Q: What does MACE-MPA-0 (machine-learned potential) give for La4PTe2Se (P2/m)?
A: The arithmetic mean of the Voigt and Reuss shear moduli is 32.19 GPa, the Young's modulus (Voigt–Reuss–Hill average) is 81.47 GPa, the νH is 0.265, the speed of sound (longitudinal, polycrystalline) is 4.042 km/s, the transverse sound velocity vt of the polycrystalline aggregate is 2.284 km/s and the elastic-constant Debye temperature TD is 240.8 K.

Task: estimate the Stillinger-Weber (force field) result for Cd3Hg3S2Te4 (P3m1).
Answer: arithmetic mean of the Voigt and Reuss shear moduli 19.82 GPa, Young's modulus (Voigt–Reuss–Hill average) 52.29 GPa, elastic stiffness coefficient c11 75.57 GPa, elastic stiffness coefficient c12 35.82 GPa, elastic stiffness coefficient c13 32.44 GPa and elastic stiffness coefficient c33 81.13 GPa

Q: What does r2SCAN meta-GGA give for RbKTiCl6 (I-4)?
A: The arithmetic mean of the Voigt and Reuss shear moduli is 8.21 GPa, the Young's modulus (Voigt–Reuss–Hill average) is 20.94 GPa, the elastic stiffness coefficient c11 is 28.06 GPa, the elastic stiffness coefficient c12 is 6.89 GPa and the elastic stiffness coefficient c13 is 11.74 GPa.

Q: What does PET-MAD-S 1.6 (machine-learned potential) give for Hg2BeSTe2 (I-4m2)?
A: The arithmetic mean of the Voigt and Reuss shear moduli is 20.27 GPa, the Young's modulus (Voigt–Reuss–Hill average) is 53.56 GPa, the elastic stiffness coefficient c11 is 80.34 GPa, the elastic stiffness coefficient c12 is 23.80 GPa, the elastic stiffness coefficient c13 is 42.71 GPa and the elastic stiffness coefficient c33 is 70.70 GPa.

Q: What does PET-MAD-S 1.6 (machine-learned potential) give for AuCu3 (P4/nmm)?
A: The arithmetic mean of the Voigt and Reuss shear moduli is 26.13 GPa, the Young's modulus (Voigt–Reuss–Hill average) is 73.56 GPa, the elastic stiffness coefficient c11 is 144.9 GPa, the elastic stiffness coefficient c12 is 125.3 GPa, the elastic stiffness coefficient c13 is 131.1 GPa and the elastic stiffness coefficient c33 is 133.3 GPa.
Experiment gives AuCu3 (fcc, Fm-3m) a Young's modulus of 114.74 GPa (polycrystal).

Task: estimate the PET-OMAD-S (machine-learned potential) result for Mg3RuPd2Pb3 (P-62m).
Answer: arithmetic mean of the Voigt and Reuss shear moduli 29.35 GPa, Young's modulus (Voigt–Reuss–Hill average) 79.03 GPa, elastic stiffness coefficient c11 133.8 GPa, elastic stiffness coefficient c12 85.23 GPa, elastic stiffness coefficient c13 62.03 GPa and elastic stiffness coefficient c33 101.6 GPa

Q: What does MACE-MPA-0 (machine-learned potential) give for AgCeCu2 (P63/mmc)?
A: The arithmetic mean of the Voigt and Reuss shear moduli is 13.03 GPa, the Young's modulus (Voigt–Reuss–Hill average) is 36.73 GPa, the elastic stiffness coefficient c11 is 85.50 GPa, the elastic stiffness coefficient c12 is 75.35 GPa, the elastic stiffness coefficient c13 is 46.35 GPa and the elastic stiffness coefficient c33 is 99.99 GPa.

Task: estimate the PET-OMAD-S (machine-learned potential) result for Pd5GeP (P4/mmm).
Answer: arithmetic mean of the Voigt and Reuss shear moduli 55.16 GPa, Young's modulus (Voigt–Reuss–Hill average) 150.1 GPa, elastic stiffness coefficient c11 240.7 GPa, elastic stiffness coefficient c12 172.5 GPa, elastic stiffness coefficient c13 136.3 GPa and elastic stiffness coefficient c33 245.8 GPa

Q: What does r²SCAN+D3(BJ) give for ScSCl (Pmmn)?
A: The arithmetic mean of the Voigt and Reuss shear moduli is 23.92 GPa, the Young's modulus (Voigt–Reuss–Hill average) is 58.00 GPa and the νH is 0.212.

Q: What does PET-OMAD-S (machine-learned potential) give for MgAgCl3 (P-31m)?
A: The arithmetic mean of the Voigt and Reuss shear moduli is 6.08 GPa, the Young's modulus (Voigt–Reuss–Hill average) is 16.71 GPa, the energy per atom referenced to the R-3 structure is -1.63 meV per atom and the νH is 0.376.

Q: What does PET-OMAD-S (machine-learned potential) give for Au2In4Pb (I4mm)?
A: The arithmetic mean of the Voigt and Reuss shear moduli is 6.86 GPa, the Young's modulus (Voigt–Reuss–Hill average) is 19.70 GPa, the elastic stiffness coefficient c11 is 57.81 GPa, the elastic stiffness coefficient c12 is 48.19 GPa, the elastic stiffness coefficient c13 is 45.52 GPa and the elastic stiffness coefficient c33 is 61.30 GPa.

Task: estimate the MACE-MPA-0 (machine-learned potential) result for CuGeBiSe (R3m).
Answer: arithmetic mean of the Voigt and Reuss shear moduli 14.76 GPa, Young's modulus (Voigt–Reuss–Hill average) 40.07 GPa, elastic stiffness coefficient c11 74.05 GPa, elastic stiffness coefficient c12 36.93 GPa, elastic stiffness coefficient c13 30.19 GPa and elastic stiffness coefficient c33 78.36 GPa

Task: estimate the rev-vdW-DF2 result for HgCl2 (R-3m) (keeping the CdCl2 lattice).
Answer: arithmetic mean of the Voigt and Reuss shear moduli 7.39 GPa, Young's modulus (Voigt–Reuss–Hill average) 20.36 GPa, elastic stiffness coefficient c11 51.10 GPa, elastic stiffness coefficient c12 29.06 GPa and elastic stiffness coefficient c13 17.88 GPa

Q: What does EAM (force field) give for Mo2NiCuAl4 (Amm2) (remark: doubtful: it relaxed to a cell whose proportions differ from the given one's by over 8%)?
A: The arithmetic mean of the Voigt and Reuss shear moduli is 15.89 GPa, the Young's modulus (Voigt–Reuss–Hill average) is 44.61 GPa, the νH is 0.404, the speed of sound (longitudinal, polycrystalline) is 4.165 km/s, the transverse sound velocity vt of the polycrystalline aggregate is 1.675 km/s and the elastic-constant Debye temperature TD is 226.7 K.

Q: What does PET-OMat-S (machine-learned potential) give for Pb4SnSe3Te2 (R-3m)?
A: The arithmetic mean of the Voigt and Reuss shear moduli is 22.07 GPa, the Young's modulus (Voigt–Reuss–Hill average) is 56.70 GPa, the elastic stiffness coefficient c11 is 71.57 GPa, the elastic stiffness coefficient c12 is 26.36 GPa, the elastic stiffness coefficient c13 is 34.41 GPa and the elastic stiffness coefficient c33 is 61.43 GPa.

Task: estimate the PET-OMat-S (machine-learned potential) result for CuCoSnSe4 (Imma) (on the lattice of CuCoSnS4).
Answer: arithmetic mean of the Voigt and Reuss shear moduli 19.29 GPa, Young's modulus (Voigt–Reuss–Hill average) 55.39 GPa, νH 0.436, speed of sound (longitudinal, polycrystalline) 4.827 km/s, transverse sound velocity vt of the polycrystalline aggregate 1.627 km/s and elastic-constant Debye temperature TD 209.7 K

Task: estimate the DFT (PBEsol) result for Ba2BiPO6 (Fm-3m).
Answer: arithmetic mean of the Voigt and Reuss shear moduli 72.78 GPa, Young's modulus (Voigt–Reuss–Hill average) 188.1 GPa, νH 0.292, speed of sound (longitudinal, polycrystalline) 5.721 km/s and transverse sound velocity vt of the polycrystalline aggregate 3.100 km/s

Task: estimate the MACE-MPA-0 (machine-learned potential) result for Ta2Nb3Au (Cmmm).
Answer: arithmetic mean of the Voigt and Reuss shear moduli 47.37 GPa, Young's modulus (Voigt–Reuss–Hill average) 130.6 GPa, νH 0.379, speed of sound (longitudinal, polycrystalline) 4.350 km/s, transverse sound velocity vt of the polycrystalline aggregate 1.924 km/s and elastic-constant Debye temperature TD 246.2 K

Task: estimate the MACE-MPA-0 (machine-learned potential) result for BaBiN3 (Pm-3m).
Answer: arithmetic mean of the Voigt and Reuss shear moduli 41.69 GPa, Young's modulus (Voigt–Reuss–Hill average) 105.1 GPa, elastic stiffness coefficient c11 157.1 GPa, elastic stiffness coefficient c12 31.05 GPa, elastic stiffness coefficient c44 31.43 GPa and νH 0.260

Q: What does HSE06 hybrid DFT give for Ti6RhPd (Pm-3) (on the lattice of V6RhPd)?
A: The arithmetic mean of the Voigt and Reuss shear moduli is 33.94 GPa, the Young's modulus (Voigt–Reuss–Hill average) is 98.06 GPa, the elastic stiffness coefficient c11 is 354.5 GPa, the elastic stiffness coefficient c12 is 263.6 GPa, the elastic stiffness coefficient c44 is 27.89 GPa and the νH is 0.444.

Task: estimate the PET-MAD-S 1.6 (machine-learned potential) result for CaAlBr6 (Fm-3m).
Answer: arithmetic mean of the Voigt and Reuss shear moduli 8.67 GPa, Young's modulus (Voigt–Reuss–Hill average) 23.27 GPa, elastic stiffness coefficient c11 58.52 GPa, elastic stiffness coefficient c12 7.43 GPa, elastic stiffness coefficient c44 3.34 GPa and νH 0.342

Q: What does MACE-MPA-0 (machine-learned potential) give for Y5NiSe4 (I4/m)?
A: The arithmetic mean of the Voigt and Reuss shear moduli is 37.78 GPa, the Young's modulus (Voigt–Reuss–Hill average) is 94.76 GPa, the elastic stiffness coefficient c11 is 123.0 GPa, the elastic stiffness coefficient c12 is 36.72 GPa, the elastic stiffness coefficient c13 is 25.61 GPa and the elastic stiffness coefficient c33 is 157.9 GPa.

Q: What does PET-MAD-S 1.6 (machine-learned potential) give for In2GeSTe2 (P3m1)?
A: The arithmetic mean of the Voigt and Reuss shear moduli is 17.47 GPa, the Young's modulus (Voigt–Reuss–Hill average) is 43.93 GPa, the elastic stiffness coefficient c11 is 74.43 GPa, the elastic stiffness coefficient c12 is 28.73 GPa, the elastic stiffness coefficient c13 is 22.30 GPa and the elastic stiffness coefficient c33 is 24.89 GPa.

Task: estimate the PET-OMat-S (machine-learned potential) result for Mg3ZnHf4Co6 (Pm).
Answer: arithmetic mean of the Voigt and Reuss shear moduli 40.88 GPa, Young's modulus (Voigt–Reuss–Hill average) 109.0 GPa, νH 0.333, speed of sound (longitudinal, polycrystalline) 4.270 km/s, transverse sound velocity vt of the polycrystalline aggregate 2.136 km/s and elastic-constant Debye temperature TD 283.3 K